r²SCAN+SOC gives a Se_{P} center (4-fold site) in P3Rh4Sr (P4/mmm, tetragonal) (1 in 12) a substitution energy of 0.68 eV.

MS2 predicts that a neutral V_{Sr} center in Pd2S4Sr (P21/m, monoclinic) (28-atom cell, from the pure elements) (remark: doubtful: it includes the strain energy of another functional's geometry) has a defect formation energy of 6.24 eV.